r²SCAN+rVV10 predicts that Mg2Al2Po5 (P-3m1) has a mean atoms-in-molecules (AIM) charge on Mg of 1.60 e, a mean atoms-in-molecules (AIM) charge on Al of 1.72 e and a mean atoms-in-molecules (AIM) charge on Po of -1.33 e.

DFT (r2SCAN) predicts that CaSc2Pd4Ga (R-3m) has an ε2^inter(0.5 eV) of 95, an ε2^inter(0.75 eV) of 53, an ε2^inter(1 eV) of 27, an ε2^inter(1.25 eV) of 12, an ε2^inter(1.5 eV) of 9.0 and an ε2^inter(2 eV) of 7.7.

r²SCAN+rVV10 predicts that Tl2Hg3Br8 (C2/m) has a formation energy relative to the convex hull of 46 meV per atom, a cohesive energy per atom of 2.08 eV atom⁻¹, a mass density of 6.14 g/cm³ and a formation energy E_f calculated with spin–orbit coupling (SOC) of -0.608 eV atom⁻¹.

DFT (r2SCAN) predicts that Zr2PdGe2 (C2/m) has a N_4d(EF) of Zr in states/(eV·Zr atom) of 0.88, a N_4d(EF) of Pd in states/(eV·Pd atom) of 0.22, a N_4s(EF) of Ge in states/(eV·Ge atom) of 0.008 and a N_4p(EF) of Ge in states/(eV·Ge atom) of 0.15.

DFT (r2SCAN) predicts that CaAl7 (Fm-3m) has an ε2^inter(0.5 eV) of 149, an ε2^inter(0.75 eV) of 58, an ε2^inter(1 eV) of 47, an ε2^inter(1.25 eV) of 63, an ε2^inter(1.5 eV) of 53 and an ε2^inter(2 eV) of 31.

DFT (r2SCAN) gives Li3AtCl2 (Imm2) a formation energy relative to the convex hull of 30 meV per atom, a mass density of 3.35 g/cm³ and a formation energy E_f calculated with spin–orbit coupling (SOC) of -1.698 eV atom⁻¹.

r²SCAN+rVV10 predicts that C14H14MnN4O4 (Iba2) has a c-axis hole effective mass of 20 m₀.

DFT (r2SCAN) gives K3Li2RuF9 (P-3m1) an onset of opposite-spin states below the top of the valence band of 0.74 eV and an absolute difference between majority- and minority-spin CBM energies of 1.83 eV.

r²SCAN+U gives Rb2CuHgF6 (I4/mmm) a largest magnetic moment from the spin density integrated over an atomic sphere of 0.78 μ_B.

DFT (r2SCAN) predicts that Sc3Ir4Si4 (Immm) has an ωp of 3.01 eV, a √⟨v_F²⟩ of 3.89 ×10⁵ m/s, a bulk resistivity × electron mean free path of 22.7 ×10⁻¹⁶ Ω m², a minimum plasma frequency of 2.37 eV, a max. plasma freq. of 3.77 eV and a ρλ product along the best axis of 14.4 ×10⁻¹⁶ Ω m².

DFT (r2SCAN) predicts that Ca2Pd5Au2In (P4/mbm) has a calculated energy gap of 0.0 eV.

DFT (r2SCAN) predicts that K3ZnH5 (I4/mcm) has a VB1–VB2 splitting of 0.42 eV.

DFT (r2SCAN) predicts that Ti3PdPt2Zn2Al (Amm2) has a Ti-projected spin moment magnitude from a calculation with spin-orbit coupling of 0.47 μ_B and a net spin magnetic moment including spin–orbit interaction of 0.50 μB per formula unit.

DFT (r2SCAN) predicts that La2Zn7In (P-4m2) has an ε2^inter(3 eV) of 11 and an ε2^inter(5 eV) of 7.9.

DFT (r2SCAN) gives Sr3ZnSn2 (Pnma) an ωp of 1.32 eV, a √⟨v_F²⟩ of 2.43 ×10⁵ m/s, a bulk resistivity × electron mean free path of 84.3 ×10⁻¹⁶ Ω m², a minimum plasma frequency of 0.51 eV, a max. plasma freq. of 2.16 eV and a ρλ product along the best axis of 36.2 ×10⁻¹⁶ Ω m².

DFT (r2SCAN) predicts that ErMn12 (I-4m2) has a maximum sphere-projected spin moment ms without 4f moments of 3.78 μ_B and an energy of the lowest competing magnetic order relative to the lowest altermagnetic order of -21 meV per magnetic atom.